Al(N(CH3)2)(CH3)2 adsorbed on Mo(111) by RPBE//rev-vdW-DF2 (remark: the same calculation in rev-vdW-DF2 missed its lab check on binding energies) -> harmonic free energy of adsorption at 10 Pa (200 °C) -0.51 eV, harmonic free energy of adsorption at 10 Pa (300 °C) -0.20 eV, harmonic free energy of adsorption at 10 Pa (400 °C) 0.11 eV
Al(CH₃CH(CH₂)CH₃)2Br* on Al-terminated Al₃Ti(110) by r2SCAN+rVV10//rev-vdW-DF2 (remark: the same calculation in rev-vdW-DF2 missed its lab check on binding energies; some starts fell apart, so it may be short-lived) -> harmonic free energy of adsorption at 10 Pa (200 °C) -0.04 eV, harmonic free energy of adsorption at 10 Pa (300 °C) 0.26 eV, harmonic free energy of adsorption at 10 Pa (400 °C) 0.56 eV
SiClF₃/δ-Ni₂Si(100) (Ni-terminated, axes b < a < c) by r2SCAN+rVV10//rev-vdW-DF2 (remark: the same calculation in rev-vdW-DF2 missed its lab check on binding energies) -> harmonic free energy of adsorption at 10 Pa (200 °C) 0.53 eV, harmonic free energy of adsorption at 10 Pa (300 °C) 0.77 eV, harmonic free energy of adsorption at 10 Pa (400 °C) 1.00 eV
MoO₂Cl₂ on tetragonal MoSi₂(112) with Si termination by rev-vdW-DF2 (remark: this method missed its lab check on binding energies; some starts fell apart, so it may be short-lived) -> harmonic free energy of adsorption at 10 Pa (200 °C) -1.53 eV, harmonic free energy of adsorption at 10 Pa (300 °C) -1.25 eV, harmonic free energy of adsorption at 10 Pa (400 °C) -0.97 eV
CH₃NH₂ on Ru(0001) by r2SCAN+rVV10//rev-vdW-DF2 (remark: the same calculation in rev-vdW-DF2 missed its lab check on binding energies) -> harmonic free energy of adsorption at 10 Pa (200 °C) -0.27 eV, harmonic free energy of adsorption at 10 Pa (300 °C) -0.03 eV, harmonic free energy of adsorption at 10 Pa (400 °C) 0.21 eV
BHCl₂ on W(110) by r2SCAN+rVV10//rev-vdW-DF2 (remark: the same calculation in rev-vdW-DF2 missed its lab check on binding energies) -> harmonic free energy of adsorption at 10 Pa (200 °C) -1.48 eV, harmonic free energy of adsorption at 10 Pa (300 °C) -1.22 eV, harmonic free energy of adsorption at 10 Pa (400 °C) -0.95 eV
Si-terminated TiSi(210) slab with CH₃Br adsorbed (bulk axes b < c < a) by r2SCAN+rVV10//rev-vdW-DF2 (remark: the same calculation in rev-vdW-DF2 missed its lab check on binding energies) -> harmonic free energy of adsorption at 10 Pa (200 °C) 0.28 eV, harmonic free energy of adsorption at 10 Pa (300 °C) 0.50 eV, harmonic free energy of adsorption at 10 Pa (400 °C) 0.72 eV
SiI₄ on tetragonal WSi₂(112) with Si termination by rev-vdW-DF2 (remark: this method missed its lab check on binding energies; a pose with a barely broken bond is lower; some starts fell apart, so it may be short-lived) -> harmonic free energy of adsorption at 10 Pa (200 °C) 0.51 eV, harmonic free energy of adsorption at 10 Pa (300 °C) 0.77 eV, harmonic free energy of adsorption at 10 Pa (400 °C) 1.03 eV
Al(CH3CH(CH3)O)I2 adsorbed on Al-terminated γ-TiAl(110) by r2SCAN+rVV10//rev-vdW-DF2 (remark: the same calculation in rev-vdW-DF2 missed its lab check on binding energies; some starts fell apart, so it may be short-lived; the slab's lower magnetic state isn't used) -> harmonic free energy of adsorption at 10 Pa (200 °C) -1.51 eV, harmonic free energy of adsorption at 10 Pa (300 °C) -1.21 eV, harmonic free energy of adsorption at 10 Pa (400 °C) -0.91 eV
TiCl₄ adsorbed on the TiSi₂ (131) facet terminated by silicon and titanium (C54 structure, a axis shortest, c axis longest) by RPBE//rev-vdW-DF2 (remark: the same calculation in rev-vdW-DF2 missed its lab check on binding energies) -> harmonic free energy of adsorption at 10 Pa (200 °C) -0.19 eV, harmonic free energy of adsorption at 10 Pa (300 °C) 0.08 eV, harmonic free energy of adsorption at 10 Pa (400 °C) 0.35 eV
RhCl(PF₃)₂* on the Si-terminated RhSi(011) surface (MnP structure type, axes b < a < c) by optB88-vdW//rev-vdW-DF2 (remark: the same calculation in rev-vdW-DF2 missed its lab check on binding energies) -> harmonic free energy of adsorption at 10 Pa (200 °C) -2.47 eV, harmonic free energy of adsorption at 10 Pa (300 °C) -2.19 eV, harmonic free energy of adsorption at 10 Pa (400 °C) -1.91 eV
atomic Cl adsorbed on Mo/N-terminated β-Mo2N(001) by optB88-vdW//rev-vdW-DF2 (remark: the same calculation in rev-vdW-DF2 missed its lab check on binding energies) -> harmonic free energy of adsorption at 10 Pa (200 °C) -3.23 eV, harmonic free energy of adsorption at 10 Pa (300 °C) -3.03 eV, harmonic free energy of adsorption at 10 Pa (400 °C) -2.83 eV
CHCOH on Rh(211) by rev-vdW-DF2 (remark: this method missed its lab check on binding energies) -> harmonic free energy of adsorption at 10 Pa (200 °C) -2.41 eV, harmonic free energy of adsorption at 10 Pa (300 °C) -2.13 eV, harmonic free energy of adsorption at 10 Pa (400 °C) -1.85 eV
C₂H₄ adsorbed on CoSi(100) exposing both Co and Si atoms by rev-vdW-DF2 (remark: this method missed its lab check on binding energies) -> harmonic free energy of adsorption at 10 Pa (200 °C) -0.12 eV, harmonic free energy of adsorption at 10 Pa (300 °C) 0.12 eV, harmonic free energy of adsorption at 10 Pa (400 °C) 0.36 eV
CH₃CH(CH₃)CH₃ adsorbed on RhAl(110) exposing both Al and Rh atoms by rev-vdW-DF2 (remark: this method missed its lab check on binding energies) -> harmonic free energy of adsorption at 10 Pa (200 °C) 0.62 eV, harmonic free energy of adsorption at 10 Pa (300 °C) 0.84 eV, harmonic free energy of adsorption at 10 Pa (400 °C) 1.07 eV
c-[CH₂CH₂CH₂CH₂CH₂] adsorbed on NbSi₂(101̄2) with Si termination by optB88-vdW//rev-vdW-DF2 (remark: the same calculation in rev-vdW-DF2 missed its lab check on binding energies) -> harmonic free energy of adsorption at 10 Pa (200 °C) 0.61 eV, harmonic free energy of adsorption at 10 Pa (300 °C) 0.84 eV, harmonic free energy of adsorption at 10 Pa (400 °C) 1.07 eV
SiCl₃CH₃ on the silicon-terminated PtSi(011) surface, Miller index referred to axes b < a < c by r2SCAN+rVV10//rev-vdW-DF2 (remark: the same calculation in rev-vdW-DF2 missed its lab check on binding energies) -> harmonic free energy of adsorption at 10 Pa (200 °C) 0.76 eV, harmonic free energy of adsorption at 10 Pa (300 °C) 1.00 eV, harmonic free energy of adsorption at 10 Pa (400 °C) 1.23 eV
(CH₃)₂NNH₂ adsorbed on TiN(100) exposing both N and Ti atoms by r2SCAN+rVV10//rev-vdW-DF2 (remark: the same calculation in rev-vdW-DF2 missed its lab check on binding energies) -> harmonic free energy of adsorption at 10 Pa (200 °C) 0.08 eV, harmonic free energy of adsorption at 10 Pa (300 °C) 0.35 eV, harmonic free energy of adsorption at 10 Pa (400 °C) 0.62 eV
AlH2(acac) adsorbed on Al-terminated RuAl(100), acac: acetylacetonate by RPBE//rev-vdW-DF2 (remark: the same calculation in rev-vdW-DF2 missed its lab check on binding energies) -> harmonic free energy of adsorption at 10 Pa (200 °C) 0.15 eV, harmonic free energy of adsorption at 10 Pa (300 °C) 0.49 eV, harmonic free energy of adsorption at 10 Pa (400 °C) 0.83 eV
cyclo[C(CH2CH3)(SiH3)CHCHCHCH] adsorbed on Si-terminated CoSi2(111) by r2SCAN+rVV10//rev-vdW-DF2 (remark: the same calculation in rev-vdW-DF2 missed its lab check on binding energies) -> harmonic free energy of adsorption at 10 Pa (200 °C) 0.68 eV, harmonic free energy of adsorption at 10 Pa (300 °C) 0.94 eV, harmonic free energy of adsorption at 10 Pa (400 °C) 1.19 eV
CH₃NH₂/Al₃Ta(110) (Al-terminated) by optB88-vdW//rev-vdW-DF2 (remark: the same calculation in rev-vdW-DF2 missed its lab check on binding energies) -> harmonic free energy of adsorption at 10 Pa (200 °C) 0.14 eV, harmonic free energy of adsorption at 10 Pa (300 °C) 0.38 eV, harmonic free energy of adsorption at 10 Pa (400 °C) 0.62 eV
SiH₃OC(CH₃)(CHC(CH₃)(O))* on Ir(211) by r2SCAN+rVV10//rev-vdW-DF2 (remark: the same calculation in rev-vdW-DF2 missed its lab check on binding energies; a lower, chelated state may have been missed; some starts fell apart, so it may be short-lived) -> harmonic free energy of adsorption at 10 Pa (200 °C) -1.86 eV, harmonic free energy of adsorption at 10 Pa (300 °C) -1.55 eV, harmonic free energy of adsorption at 10 Pa (400 °C) -1.25 eV
SiH₂F₂ adsorbed on CsCl-type RuSi(110) with Ru/Si termination by optB88-vdW//rev-vdW-DF2 (remark: the same calculation in rev-vdW-DF2 missed its lab check on binding energies; some starts fell apart, so it may be short-lived) -> harmonic free energy of adsorption at 10 Pa (200 °C) -0.20 eV, harmonic free energy of adsorption at 10 Pa (300 °C) 0.06 eV, harmonic free energy of adsorption at 10 Pa (400 °C) 0.31 eV
Si₃H₈ adsorbed on NiSi(111) exposing both Ni and Si atoms by rev-vdW-DF2 (remark: this method missed its lab check on binding energies; some starts fell apart, so it may be short-lived) -> harmonic free energy of adsorption at 10 Pa (200 °C) 0.63 eV, harmonic free energy of adsorption at 10 Pa (300 °C) 0.87 eV, harmonic free energy of adsorption at 10 Pa (400 °C) 1.12 eV